Simulation summary

Compound	Space group	System	experiment	Method	Remark	Result
orthorhombic Ga3PAsSb	#31	point defect Be_Ga (next to 1 As, 2 P and 1 Sb), site fraction 1/12	-	MS-PBEl	doubtful: it includes the strain energy of another functional's geometry	substitution energy E_sub 0.32 eV
Bi3SbGa2Te9	Cm	-	-	optB88-vdW	doubtful: the gap is so narrow that the bands may be inverted	conduction-band effective mass 0.18 m_0
BaRh2P2	I4/mmm	neutral Rh-on-P antisite, 25-atom cell	-	PBEsol	-	N(E) within ~0.4 eV of EF 0.414 states/eV per atom
Hg3Zn2SeTe4	Imm2	-	-	HSE06	-	calculated band-gap energy 0.54 eV
Rh2Pd3	R-3m	(0001) surface, 11.1 Å film	-	r²SCAN	-	calculated band-gap energy 0.00 eV
Ti2VO6	P42/mnm	neutral V vacancy, 36-atom cell, from the pure elements	-	r²SCAN	-	ΔEf 9.28 eV
trigonal Nd2O2S	#164	-	-	r2SCAN-L	-	max. atomic spin moment ms 2.776 μB
NaCl-type PuSb	-	-	ordered moment = 0.75 μB (NaCl type, for Pu, ferromagnetic phase)	PBEsol+SOC	-	N(E) within ~0.2 eV of EF 3.462 states/eV per atom; max. atomic spin moment ms 4.618 μB; highest atom-resolved orbital moment mL in absolute value 2.995 μB
ZrCo4Au	F-43m	Ir substituting for Co, 1 in 16	-	PBEsol	-	N(E) within ~0.4 eV of EF 1.251 states/eV per atom; spin polarization near EF -62.64 %; max. atomic spin moment ms 1.364 μB
orthorhombic Hf2TiVO8	#44	-	-	r²SCAN	-	calculated band-gap energy 0.32 eV
BaSrPdAl	R3m	(11-20) surface, 4.4 Å film	-	HSE03	doubtful: it includes the strain energy of another functional's geometry	surface energy σ 0.51 J/m²
(100)-oriented tetragonal MgAgCu surface	#129	7.6 Å thick film	-	PBEsol	-	N(E) within ~0.2 eV of EF 0.362 states/eV per atom
(001)-oriented orthorhombic LaIrGe2 surface	#63	4.4 Å thick film	-	HSE06	-	N(E) within ~0.2 eV of EF 0.543 states/eV per atom
rhombohedral BaZrP2	#166	-	-	PET-OMAD-S (machine-learned potential)	-	volume per atom 24.1 Å^3/atom
(010)-oriented monoclinic InGaAsSb surface	#8	8.6 Å thick film	-	sX-LDA	-	electron affinity 3.98 eV
triclinic Sc6SbAs3S2	#2	point defect V_As× (site 1 of 2), 36 atoms per supercell	-	r²SCAN	-	N(E) within ~0.4 eV of EF 0.383 states/eV per atom
orthorhombic LaPtGe2	#63	-	-	mBEEF	-	enthalpy of formation -1.06 eV/atom
Nb7C3N4	P-6m2	-	-	r²SCAN	-	lattice constant a 2.996 Å; unit-cell parameter c 20.04 Å
Ag2Hg6BiSbO12	R-3	-	-	SevenNet-l3i5+D3(BJ) (machine-learned potential)	doubtful: the cell and its end members may not have kept one structure	AgHg3SbO6–AgHg3BiO6 mixing energy (R-3c endmembers as reference) 0.603 meV atom⁻¹
monoclinic Y6BiSe5	#12	-	-	HSE06	-	calculated band-gap energy 0.00 eV
Cr3S4-type Co3Se4	-	-	-	SCAN	-	N(E) within ~0.4 eV of EF 0.500 states/eV per atom; spin polarization near EF 11.88 %; max. atomic spin moment ms 1.353 μB
trigonal Pb5SnTe6	#164	point defect Bi_Pb (site 1 of 3), site fraction 1/15	-	HSE06	-	calculated largest gap near EF 0.893 eV; calculated E_gap (HOMO-LUMO) 0.000 eV
cubic CaMgRuH6	#216	point defect Fe_Ru, site fraction 1/4	-	HSE06	-	substitution energy E_sub 1.62 eV
orthorhombic HfTa2SiGe	#26	-	-	AM05	doubtful: it includes the strain energy of another functional's geometry	enthalpy of formation -0.62 eV/atom